First-principles data

| crystal | space group | system | functional | computed band gap E<sub>g</sub> [eV] |
|---|---|---|---|---|
| Sc3Zn4Al2 | C2/m | (010) surface, 8.6 Å film | HSE06 | 0.00 |